Compound & Symmetry & Functional & Result \\
\hline
Rb3Ce2MgSe6 & C2/m & r2SCAN+rVV10 & main component Vzz of the EFG tensor at Mg 0.09 ×10²¹ V/m²; asymmetry parameter of the electric field gradient at Mg 0.17; Mg quadrupolar coupling constant CQ (absolute value) 0.434 MHz; highest nuclear quadrupole resonance frequency of magnesium 0.129 MHz \\
Sc4GaAsSe2 & P2/m & r2SCAN & main component Vzz of the EFG tensor at Ga 6.47 ×10²¹ V/m²; asymmetry parameter of the electric field gradient at Ga 0.24; Ga quadrupolar coupling constant CQ (absolute value) 26.8 MHz; highest nuclear quadrupole resonance frequency of gallium 13.5 MHz; main component Vzz of the EFG tensor at As -1.11 ×10²¹ V/m²; asymmetry parameter of the electric field gradient at As 0.10 \\
Sr2Pd2Ga & Fdd2 & r2SCAN & main component Vzz of the EFG tensor at Sr -6.91 ×10²¹ V/m²; asymmetry parameter of the electric field gradient at Sr 0.82; Sr quadrupolar coupling constant CQ (absolute value) 51.0 MHz; highest nuclear quadrupole resonance frequency of strontium 8.01 MHz; main component Vzz of the EFG tensor at Pd -10.3 ×10²¹ V/m²; asymmetry parameter of the electric field gradient at Pd 0.71 \\
GdEr4Al15 & R-3m & r2SCAN & main component Vzz of the EFG tensor at Gd 7.69 ×10²¹ V/m²; asymmetry parameter of the electric field gradient at Gd 0.01; Gd quadrupolar coupling constant CQ (absolute value) 236 MHz; highest nuclear quadrupole resonance frequency of gadolinium 118 MHz \\
Ca2Au3Ga & Cm & r2SCAN & main component Vzz of the EFG tensor at Ga 5.98 ×10²¹ V/m²; asymmetry parameter of the electric field gradient at Ga 0.15; Ga quadrupolar coupling constant CQ (absolute value) 24.7 MHz; highest nuclear quadrupole resonance frequency of gallium 12.4 MHz \\
Y3FeIn3Ge2 & P-62m & r2SCAN & main component Vzz of the EFG tensor at Y 1.20 ×10²¹ V/m²; asymmetry parameter of the electric field gradient at Y 0.76; main component Vzz of the EFG tensor at Fe -1.10 ×10²¹ V/m²; asymmetry parameter of the electric field gradient at Fe 0.00; main component Vzz of the EFG tensor at In -13.6 ×10²¹ V/m²; asymmetry parameter of the electric field gradient at In 0.14 \\
YScMg2Ag4 & R-3m & r2SCAN & main component Vzz of the EFG tensor at Mg 0.14 ×10²¹ V/m²; asymmetry parameter of the electric field gradient at Mg 0.00; Mg quadrupolar coupling constant CQ (absolute value) 0.686 MHz; highest nuclear quadrupole resonance frequency of magnesium 0.206 MHz \\
Sr2LaInO & P4/mmm & r2SCAN+rVV10 & main component Vzz of the EFG tensor at Sr -4.10 ×10²¹ V/m²; asymmetry parameter of the electric field gradient at Sr 0.45; Sr quadrupolar coupling constant CQ (absolute value) 30.2 MHz; highest nuclear quadrupole resonance frequency of strontium 4.96 MHz; main component Vzz of the EFG tensor at La -7.03 ×10²¹ V/m²; asymmetry parameter of the electric field gradient at La 0.00 \\